First-principles data

Rb3NbTe2Se2 [Fmm2] by r2SCAN+rVV10 -> computed Eg^dir 1.66 eV, computed E_gap with SO coupling 1.57 eV
NiCu5In2 [No. 123] by r²SCAN -> worst-axis ρ0λ 8.74 ×10⁻¹⁶ Ω m²
Tb4IrIn [F-43m] by r²SCAN -> elastic constant C11 116 GPa, elastic constant C12 45.8 GPa, elastic constant C44 30.2 GPa
Cs2Zn2S3 [C2/m] by r²SCAN -> non-SOC r2SCAN band gap 2.47 eV
Ti2AlSn [P4/mmm] by r²SCAN -> unscreened plasma energy of the conduction electrons 4.09 eV, smallest principal value of unscreened ħω_p 3.58 eV, ħω of the lowest plasmon 16.34 eV, total solar absorptance of an opaque surface 45 %, T_lum (film thickness 10 nm) 31 %, energy width ΔE of the hyperbolic window 0.00 eV
ScHf2Ru3 [No. 164] by r²SCAN -> N(EF) with SOC 0.27 per eV per atom, spin-orbit-corrected cohesive energy E_coh 6.55 eV per atom
VMoMnFeAl [R3m] by r²SCAN -> average Bader volume per V atom 11.4 Å³, average Bader volume per Mo atom 18.4 Å³, average Bader volume per Mn atom 14.0 Å³, average Bader volume per Fe atom 14.6 Å³, average Bader volume per Al atom 10.2 Å³
Y2Ti2O5Te2 [No. 139] by r2SCAN+rVV10 -> Y 4d partial density of states at the Fermi level per eV per Y atom 0.11, Ti 3d partial density of states at the Fermi level per eV per Ti atom 0.36, O 2p partial density of states at the Fermi level per eV per O atom 0.012, Te 5s partial density of states at the Fermi level per eV per Te atom 0.002, Te 5p partial density of states at the Fermi level per eV per Te atom 0.42
SmScGe2O7 [No. 5] by HSE06 (remark: 4f levels left out) -> computed band gap 5.8 eV
ZrRuPt2 [No. 123] by r²SCAN -> reflectance at 450 nm 57 %, reflectance at 550 nm 56 %, reflectance at 633 nm 49 %, reflectance at 650 nm 48 %
YFeSi2 [P21/m] by r²SCAN -> elastic constant C46 -2.7 GPa
Ca5Pd2Ag [No. 140] by r²SCAN -> ΔEf -0.5 eV per atom